According to r2SCAN, cesium lanthanum tungsten oxide (CsLaW2O8) (space group R-3) has an average volume per atom of 19.9 Å3/atom.

At the HSE06+D3 level, Ba4SbTe2F7 (space group P3m1) shows an average volume per atom of 23.4 Å3/atom.

According to r2SCAN, lithium lanthanum antimonide (LiLaSb2) (space group I4/mmm) has an average volume per atom of 27.0 Å3/atom.

According to r2SCAN, platinum oxide (PtO2) (space group Pnma) has an average volume per atom of 11.8 Å3/atom.

According to r2SCAN, magnesium mercury tantalum oxide (Mg7HgTa4O18) (space group P3) has an average volume per atom of 11.1 Å3/atom.

According to r2SCAN, nickel palladium boride (Ni2PdB) (space group Pnma) (without spin polarization) has an average volume per atom of 10.3 Å3/atom.

At the r2SCAN level, thorium aluminum hydride (Th2AlH4) (space group I4/mcm) shows an average volume per atom of 13.6 Å3/atom.

According to r2SCAN, MgHgO2 (space group R-3m) has an average volume per atom of 13.3 Å3/atom.